DFT results

trigonal La$_3$PTe$_2$ (P$\bar{3}$m1, #164) was studied in r2SCAN+rVV10, where its calculated E$_g$ (with SOC) equals 0.00 eV.